When ruthenium-99 Mössbauer spectra of BaRu2Ga2B in #123 is calculated with DFT-r2SCAN, the Ru IS vs. Ru metal is -0.37 mm/s, the electric quadrupole interaction parameter eQV_zz for ruthenium is 0.58 mm/s, the main component Vzz of the EFG tensor at Ru is 7.54 ×10²¹ V/m² and the asymmetry parameter η of the Ru EFG tensor is 0.81.